PBEsol ΔSCF on r2SCAN+rVV10 geometries predicts that a B atom (bonded to 3 H, and to O of the surface) of intact adsorbed BH3 on trimethylsilylated α-cristobalite SiO2(101) (2.4 OSiMe3/nm², 2.4 OH/nm²) (coverage 0.61 per nm²) (remark: not checked against measurements; one of several forms of this termination; at best metastable, as a reacted form is lower) has a B 1s BE shift from B with 3 bonded H neighbors in BH3 vapor of -4.02 eV.
HSE06 on r2SCAN geometries predicts that Sn on Ga's site at the Ga core of the Frank partial of vacancy type in GaAs in F-43m (Burgers vector 1/3⟨111⟩, line along ⟨110⟩, fault plane (111), lowest core structure found, one defect per 16.0 Å of line) (remark: not checked against measurements; includes the potential of a charged line, which depends on the cell) has a +1/-1 charge-state transition energy at the dislocation core, referenced to the bulk valence band edge of 0.91 eV.
r²SCAN gives N on O's site next to Zn on Al's site in alpha-Al2O3 in R-3c (in its lowest form at each charge) (remark: the pair may not be bound; not checked against measurements) a trace of the relaxation volume tensor for q = -2, EF at the VBM of 10.0 Å^3, a relaxation volume of the defect with charge -2, electron chemical potential at the CBM of -5.9 Å^3, a linear strain dependence of the formation energy under in-plane biaxial tension on (001), defect charge -2, Fermi level pinned at the valence band edge of -439 meV/%, a strain derivative of the defect formation energy for uniaxial stress along [100] (tensile strain positive), charge state -2, EF at the VBM, minimum over defect orientations of -163 meV/% and a strain coefficient of the formation energy (tension positive) for uniaxial loading along [100] with free lateral relaxation, most positive over orientations, charge -2, Fermi level at EV of -146 meV/%.
GGA-PBEsol gives the band of the bend of NH bonded to three Al (the higher in wavenumber of 2 such; one mode per cell) at the reacting site after the step N-H* + MoO2Cl2 → N-MoO2Cl* + HCl on AlN(10-10), with one NH2 on each top Al and one H on each top N (0.9 nm² cell) (remark: not checked against measurements; the product may have lower forms) an absolute IR intensity A per cell (E-field perpendicular to the surface) of 1.4 km/mol.
r2SCAN+rVV10 predicts that the band of the twist of BH2 bonded to C and Si (one mode per cell) at the reacting site after the step BH3(g) → BH2* + H* (at the two atoms of one dimer (bare Si and bare C)) on adsorbate-free Si(001)-(2x1) (2.4 nm² cell) (remark: the product may have lower forms) has a proportion of the band due to the named motion of 75 %.
HSE06 on r2SCAN geometries gives an extra Ni atom in phosphosilicate glass with one P to eight Si (mean over cells' lowest sites) (remark: not checked against measurements; the glass is a bond-switching model) an E(2+/+) - E_VBM of 2.28 eV, an E(+/0) - E_VBM of 4.65 eV and an E(0/-) - E_VBM of 4.75 eV.
RPBE ΔSCF on r2SCAN+rVV10 geometries predicts that a surface Ir atom (bonded to 9 Ir, and to Cl and Ti of the adsorbate; 0.1 Å above the adsorbate-free surface's top heavy atom; one of 2 alike) beside the adsorbed product of the step TiCl4 → TiCl3* + Cl* on pristine iridium (111) substrate (coverage 0.98 per nm²) (remark: its lab check passed, but had no case like this; the product may have lower forms) has an Ir 4f7/2 binding energy (referenced to the Fermi level, calibrated to one measured line) of 60.46 eV and an Ir 4f7/2 binding energy shift relative to the substrate peak of -0.35 eV.
optB88-vdW//rev-vdW-DF2 gives the reaction Ti(CH3CH(CH3)O)4* → Ti(CH3CH(CH2)O)(CH3CH(CH3)O)3* + H* on Si/Ti-terminated C54-TiSi2(131) (axes a < b < c) (remark: the same calculation in rev-vdW-DF2 missed its lab check) an energy barrier for the surface reaction from the adsorbed initial state of 1.48 eV and an apparent activation barrier, referenced to the gas-phase reactant of -2.53 eV.
HSE06-D3(BJ)//r2SCAN+rVV10 predicts that the etch step (*Ge)2(*GeBr)GeBr + MeOH(g) → (*Ge)2(*GeBr)Ge(OCH3) + HBr(g) (MeOH replacing Br) on Ge(100)-2×1 with the dangling bond of every dimer atom saturated by one Br (1.28 nm² cell) (remark: not checked against measurements) has a pre-reaction adsorption energy (negative = favorable) of -0.22 eV, a reaction energy from separated reactants to separated products of 0.80 eV, a reaction energy from separated reactants to adsorbed products of 0.53 eV and a desorption energy of the gas-phase product of 0.27 eV.
rev-vdW-DF2//r2SCAN+rVV10 gives the etch step NF3(g) → F (on 2 Zn) + NF2 (on 1 O) (NF3 breaking its N-F bond) on bare amorphous InGaZnO4 (1.16 nm² cell) (remark: not checked against measurements; one patch of a glass that a learned potential made) a pre-reaction adsorption energy (negative = favorable) of -0.33 eV and an energy of the product state with respect to the non-interacting reactants of -1.74 eV.
ωB97M-V//ωB97X-D3(BJ) predicts that the gas-phase ligand exchange via proton transfer MoBr4 + CH3CH(CH3)OH → Mo(CH3CH(CH3)O)Br3 + HBr (remark: this method missed its lab check on activation energies; the saddle lies below the separated products) has a 298 K activation enthalpy for the triplet channel measured from the separated-reactant asymptote of -5.2 kJ/mol.
HSE06 predicts that N_O near the a-HfO2/a-In3GaZn2O8 interface (6.4 Å into the amorphous In3GaZn2O8 from interface 1, at a site bonded to 1 Ga + 2 In + 1 Zn) (remark: one site in one model) has a total spin magnetic moment (q = +2) of 1 Bohr magnetons, a d(N–O), shortest bond of the N atom, q = +2 of 1.329 Å, a q_IAO(N), charge state +2 of -0.30 e and a maximum on-site spin moment from Hirshfeld partitioning, on N, charge state +2 of 0.60 Bohr magnetons.
r2SCAN+rVV10 predicts that an adatom of I on free-standing monolayer 2H-MoSe2 has a most stable charge state for EF at midgap of 0.00 e.
r²SCAN predicts that interstitial B at the coincidence interface of tetragonal MoSi2(110) with bcc Ta(110) (most stable interstitial site, one solute atom per 1.06 nm², matched at 3:7 surface cells, rotated by 24.7°, Ta strained by 1.4% and -3.1%) (remark: not checked against measurements; an idealized interface, with no sites tried inside the Ta) has a segregation energy relative to an interstitial site in bulk MoSi2 (negative = favourable) of -2.24 eV.
harmonic transition-state theory on r2SCAN+rVV10//rev-vdW-DF2 gives the reaction HCl* + O* → OH* + Cl* on Si/Ti-terminated Ti5Si3(0001) (remark: the same calculation in rev-vdW-DF2 missed its lab check on barriers; run without spin, with rev-vdW-DF2's change with spin added; the program warned about an electronic state) a log10 of the backward rate constant in site⁻¹ s⁻¹ at 300 °C and unit coverages of 0.1.
binary-encounter-Bethe (BEB) theory on G0W0 levels//ωB97X-D3(BJ) gives gaseous Cu(nacnac)(C2H4) (name: (N,N'-dimethyl-2,4-pentanediiminato)(ethylene)copper) (remark: not checked against measurements) a rate coefficient for ionization by electron impact (Maxwell–Boltzmann distribution, k_BT_e = 2 eV) of 1.6e-15 m³/s, a rate coefficient for ionization by electron impact (Maxwell–Boltzmann distribution, k_BT_e = 3 eV) of 9.1e-15 m³/s, a rate coefficient for ionization by electron impact (Maxwell–Boltzmann distribution, k_BT_e = 5 eV) of 4.8e-14 m³/s and a rate coefficient for ionization by electron impact (Maxwell–Boltzmann distribution, k_BT_e = 10 eV) of 2.3e-13 m³/s.
r2SCAN on r2SCAN+rVV10 geometries predicts that a surface O atom (bonded to 2 H and Hf; donating an H bond to O; 0.2 Å below the adsorbate-free surface's top heavy atom) beside intact adsorbed MoO2Cl2 on hydroxyl-covered m-HfO2(-111) with terminal OH at 2.3/nm², bridging OH at 2.3/nm² and H2O at 2.3/nm² (coverage 0.76 per nm²) (remark: a bond of the surface opens) has a Bader charge on O in the ground state of -1.34 e and an O Bader charge (core-hole state, incl. hole charge) of -0.84 e.
HSE06-D3(BJ) on r2SCAN+rVV10 geometries gives a bilayer of WSiGeN4 (N-Si-N-W-N-Ge-N from the bottom) in AbBcBbA AcCbCcA stacking (sites lettered from the bottom, anions in capitals) (remark: not checked against measurements; sensitive to the layer spacing, which this method didn't relax) a relative energy with respect to AbBcBbA BaAcAaB stacking of 126.80 meV per unit cell.
r2SCAN with HSE06 band edges gives As on P's site in InAlP2 in P-4m2 (in the growth that favours it most, with chemical potentials relative to the elements of -0.02 eV for As and 0 eV for P) (remark: the defect may not keep this charge in a larger cell; not checked against measurements) an E_f(q = +1, EF = E_VBM) of 0.57 eV.
RPBE//rev-vdW-DF2 predicts that HI* → H* + I* on CH2CHCH2-precovered Rh(111) (3.0 CH2CHCH2/nm²) (1.01 nm² cell) (remark: not checked against measurements; an adsorbed state may be short-lived) has a ΔE of reaction with adsorbates at infinite separation of -1.86 eV.
LAK with a full core hole on r2SCAN geometries gives an O atom (neighbours Ga at 1.84 Å (which has 4 O), In at 2.09 Å (5 O), Ga at 2.19 Å (5 O)) in amorphous indium gallium oxide with an atomic In:Ga ratio of 1:1 (defect-free, quenched sample 8, 1 eV broadening, energy scale calibrated to ZnO's measured peak) (remark: such values missed their lab check; a learned potential made the glass) an oxygen K-edge XAS onset (0.25 Mb cross-section threshold) of 531.42 eV, a center of mass of the O K-edge XAS spectrum between 528 and 548 eV of 538.73 eV, an O K-edge XAS peak position (1st of 5 peaks) of 533.8 eV, a position of the 2nd of 5 oxygen K-edge absorption peaks of 535.7 eV, an O K-edge absorption peak energy (3rd of 5 peaks) of 538.0 eV and an O K-edge NEXAFS peak position (4th of 5) of 540.4 eV.
ωB97M-V//r2SCAN+rVV10 gives the reaction GeH4(g) + H* → GeH3* + H2(g) (exchange with a surface group; the molecule's Ge atom gives one of its own H atoms to the leaving group, and takes the surface's) at a surface Sn atom next to Ge on H-covered Ge(001)-2×1 (2.56 nm² cell) (remark: not checked against measurements) an activation barrier relative to the adsorbed state of 2.26 eV, a transition state energy with respect to the isolated reactants of 1.98 eV and an effective energy barrier including the desorption step (largest climb from any state to any later state) of 2.26 eV.
r²SCAN gives the H_i–S_Mo defect pair in cubic Mo in Im-3m (108-site supercell, 2.95 Å apart, sharing no host neighbours, H beside 4 Mo) a S off-site displacement of 0.32 Å.
r2SCAN+rVV10 predicts that the band of the C-O stretch of O bonded to C and two W (the lower in wavenumber of 2 such; one mode per cell) at the reacting site after the step Mo(CO)6 → Mo(CO)5* + CO* on pristine W(110) slab (1.1 nm² cell) (remark: such values missed their lab check in r2SCAN+rVV10; the product may have lower forms) has a harmonic frequency of 991 cm-1.
PBEsol ΔSCF on r2SCAN+rVV10 geometries predicts that a Cl atom (bonded to 3 Zn of the surface) of reacted TiCl4 (split into Cl3Ti (on F, O and Zn) and Cl (on Zn)) on fluorinated ZnO(10-10) (wurtzite) with F at 11.9 per nm² (coverage 0.75 per nm²) (remark: not checked against measurements; the surface is metastable, as it has a lower form; other products may be lower) has a Cl 2p3/2 core-level shift (CLS) from the line of Cl bound to Ti in gas-phase TiCl4 of -0.16 eV.
rev-vdW-DF2 gives the elementary step Co(CO)3(NO)* → Co(CO)3* + NO* over the Al/Co termination of CoAl(110) after deposition of 14.3 Al atoms per nm² (0.91 nm² cell) (remark: this method missed its lab check on clean surfaces' barriers; the surface itself rearranges; the layer rearranges into a lower form than its reference; an adsorbed state may be short-lived; only an estimate, as no saddle converged) an energy barrier for the surface reaction from the adsorbed initial state of 0.38 eV.
RPBE gives one adsorbed Bi atom on an Al(111) substrate (unreacted with the surface) (remark: the same calculation in r2SCAN+rVV10 missed its lab check) a binding energy relative to the free atom (positive = bound) of 2.52 eV.
r²SCAN gives an In atom (with a share of the trapped electrons; neighbours O at 2.15, 2.17, 2.19 and 2.33 Å; nearest metal In at 2.78 Å; 1.99 Å from the defect) at an O vacancy holding one H (charge -1; as H on metal; the missing O was bonded to 2 In and 1 Zn; nearest metals In at 1.4 Å, In at 2.0 Å, Zn at 3.1 Å, Zn at 3.2 Å and In at 3.7 Å) in amorphous indium zinc oxide with an atomic In:Zn ratio of 2:1 (remark: a learned potential made the glass; metals trap two of the electrons, and in HSE06 such forms are almost never as stable as charge +1; includes a lasting rearrangement of the glass) a number of s electrons gained within the atom's sphere on introducing the defect of 0.12.
HSE06 gives Ge on P's site in zinc-blende InP in F-43m (charge 0, spin 1/2, about C1 symmetry, nucleus: In with 3 P at 2.56 to 2.58 Å and 1 Ge at 2.58 Å, 2.58 Å from the atom with the most spin) (remark: sensitive to the k-mesh; the isotropic part lacks core polarization) a ¹¹⁵In hyperfine A-tensor eigenvalue with the smallest absolute value of -77.9 MHz, a principal ¹¹⁵In hyperfine coupling constant of intermediate magnitude of -86.3 MHz and an A(¹¹⁵In) principal value (largest in magnitude) of -88.8 MHz.
r2SCAN+rVV10 predicts that the reaction Ag(hfac)* → Ag vacancy + Ag(hfac)(g) at a top Ag atom (originally bonded to 4 Cl) on AgCl(100) (1.81 nm² cell) (remark: not checked against measurements; includes a rearrangement of the surface; the whole slab distorted, so it may not be the real surface) has an energy cost of releasing the etch product from the surface into the gas phase of 2.64 eV.
HSE06 on r2SCAN geometries predicts that c-SrTiO3:Si (Pm-3m) with Si_Ti on 12.5% of Ti sites, 2.1×10²¹ cm⁻³ (periodic array of neutral dopants, at the undoped r2SCAN lattice, no spin-orbit coupling) (remark: this method missed its lab check) has a theoretical change in Eg with doping (host-like valence edge to host-like conduction edge) of -0.066 eV.
LAK on r2SCAN geometries predicts that an In atom (bonded to 5 O; to 6 O without the defect; 3.51 Å from the defect) at an O vacancy (charge +2; the missing O was bonded to 2 In and 1 Ga; nearest metals Ga at 2.3 Å, In at 2.5 Å, In at 2.6 Å, Zn at 2.9 Å and In at 3.1 Å) in amorphous indium gallium zinc oxide with an atomic ratio of In:Ga:Zn = 3:2:1 (remark: such values missed their lab check, which had only other elements; a learned potential made the glass; the sign means little, as η is near 1) has a C_Q (e²qQ/h) of ¹¹⁵In of 208 MHz.